First-principles data

Task: estimate the r²SCAN result for TaC (tantalum monocarbide) (Fm3̄m, #225).
Answer: lattice parameter a 4.467 Å
In experiments on TaC (Fm-3m), a = 4.46 Å (fcc).